Calculated properties

DD-PBE0 on HSE06 geometries run on GaAs, As-site vacancy, charge 0, spin 1/2, about Cs symmetry, nucleus: As with 4 Ga at 2.45 to 2.46 Å, 6.28 Å from the atom with the most spin, mean of 2 alike (remark: this charge is never the stable one; the isotropic part lacks core polarization) finished: isotropic ⁷⁵As hyperfine coupling a = 61.7 MHz, axial ⁷⁵As hyperfine coupling b (A∥ = a + 2b) = 5.09 MHz